Compound & Space group & Case & Theory & Result \\
\hline
zinc-blende gallium nitride & - & +2.4% equibiaxial strain in (110) & PET-OMAD-S (machine-learned potential) & total energy per atom referenced to zero strain 15.18 meV per atom; mean in-plane normal stress in the tension-positive convention 8.643 GPa \\
InGa2AlSb4 & P-42m & +1% biaxial strain in the (001) plane & GGA-PBEsol & total energy per atom referenced to zero strain 1.257 meV per atom; mean in-plane normal stress in the tension-positive convention 0.610 GPa \\
Ba$_{2}$GaNbO$_{6}$ & Fm$\bar{3}$m & +3% (111) biaxial strain, out-of-plane dimension fixed & GGA-PBEsol & total energy per atom referenced to zero strain 27.18 meV per atom; mean in-plane normal stress in the tension-positive convention 10.45 GPa \\
GaAlS$_{2}$Se & Cm & +0.5% equibiaxial strain in (100) & rVV10 & total energy per atom referenced to zero strain 0.324 meV per atom; mean in-plane normal stress in the tension-positive convention 0.441 GPa \\
Sc$_{6}$CuAuIn$_{4}$ & I4/mmm & +3% (001) biaxial strain, out-of-plane dimension fixed & MACE-MPA-0 (machine-learned potential) & total energy per atom referenced to zero strain 14.48 meV per atom; mean in-plane normal stress in the tension-positive convention 3.419 GPa \\
wurtzite zinc telluride & P6$_{3}$mc & +0.75% [11$\bar{2}$0] uniaxial strain & DFT-LDA & total energy per atom referenced to zero strain 0.311 meV per atom; tension-positive uniaxial stress 0.537 GPa \\
B20 cobalt monosilicide & - & +1.5% [111] uniaxial strain & vdW-DF2 & total energy per atom referenced to zero strain 1.836 meV per atom; tension-positive uniaxial stress 3.402 GPa \\
SnSi2 & P3m1 & +3.6% biaxial strain in the (0001) plane & r2SCAN meta-GGA & total energy per atom referenced to zero strain 30.35 meV per atom; mean in-plane normal stress in the tension-positive convention 5.117 GPa \\
cassiterite (tin dioxide) & - & -1% equibiaxial strain in (110) & PET-OMat-S+D3(BJ) (machine-learned potential) & total energy per atom referenced to zero strain 3.883 meV per atom; mean in-plane normal stress in the tension-positive convention -5.113 GPa \\
Al$_{2}$SSe$_{2}$ & Cc & +2% equibiaxial strain in (010) & r²SCAN+D3(BJ) & total energy per atom referenced to zero strain 4.590 meV per atom; mean in-plane normal stress in the tension-positive convention 1.498 GPa \\
CsSiS$_{3}$ & P$\bar{1}$ & +1.5% [100] uniaxial strain & r2SCAN meta-GGA & total energy per atom referenced to zero strain 1.571 meV per atom; tension-positive uniaxial stress 1.188 GPa \\
silicon carbide (SiC) & Imm2 & +3% equibiaxial strain in (001) & GGA-PBEsol & total energy per atom referenced to zero strain 29.59 meV per atom; mean in-plane normal stress in the tension-positive convention 13.47 GPa \\
NaGaAs & C2/m & shear strain of +3.38% between the [001] and [010] directions & PBEsol+D3 & total energy per atom referenced to zero strain 0.385 meV per atom; shear stress component 0.154 GPa \\
Ba$_{2}$AgCu & R3m & -2% equibiaxial strain in (11$\bar{2}$0) & MACE-MPA-0 (machine-learned potential) & total energy per atom referenced to zero strain 2.747 meV per atom; mean in-plane normal stress in the tension-positive convention -0.576 GPa \\
Sr$_{2}$AgAuO$_{4}$ & C2/m & -0.5% equibiaxial strain in (100) & GGA-PBEsol & total energy per atom referenced to zero strain 0.310 meV per atom; mean in-plane normal stress in the tension-positive convention -0.648 GPa \\
Ti$_{2}$Se & P6$_{3}$/mmc & -3.6% (0001) biaxial strain, out-of-plane dimension fixed & SevenNet-l3i5 (machine-learned potential) & total energy per atom referenced to zero strain 41.49 meV per atom; mean in-plane normal stress in the tension-positive convention -11.15 GPa \\
delafossite AgInO2 & R-3m & +2% uniaxial strain along [11-20] & MACE-MPA-0 (machine-learned potential) & total energy per atom referenced to zero strain 1.994 meV per atom; tension-positive uniaxial stress 2.037 GPa \\
tetragonal platinum(II) sulfide & - & -0.5% [100] uniaxial strain & GGA-PBEsol & total energy per atom referenced to zero strain 0.293 meV per atom; tension-positive uniaxial stress -0.761 GPa \\
Li$_{2}$TiN$_{2}$ & P$\bar{3}$m1 & +1.2% [1$\bar{1}$00] uniaxial strain & LDA+U & total energy per atom referenced to zero strain 1.384 meV per atom; tension-positive uniaxial stress 4.353 GPa \\
CoIr3Sb4Te4 & R3 & -1.2% biaxial strain in the (0001) plane & SCAN+rVV10 & total energy per atom referenced to zero strain 5.367 meV per atom; mean in-plane normal stress in the tension-positive convention -3.444 GPa \\
MgCN2 & R-3m & -0.5% biaxial strain in the (11-20) plane & GGA-PBEsol & total energy per atom referenced to zero strain 0.575 meV per atom; mean in-plane normal stress in the tension-positive convention -1.455 GPa \\
cubic boron arsenide & - & shear strain of +1.12% between the [110] and [001] directions & GAM & total energy per atom referenced to zero strain 0.857 meV per atom; shear stress component 1.775 GPa \\
Ca2SnO4 & Pbam & -1.5% biaxial strain in the (001) plane & r2SCAN meta-GGA & total energy per atom referenced to zero strain 4.982 meV per atom; mean in-plane normal stress in the tension-positive convention -4.152 GPa \\
ordered TiTa$_{0.5}$Nb$_{0.5}$Cu$_{4}$ & C2/m & +1% equibiaxial strain in (010) & PET-OMAD-S (machine-learned potential) & total energy per atom referenced to zero strain 2.711 meV per atom; mean in-plane normal stress in the tension-positive convention 3.258 GPa \\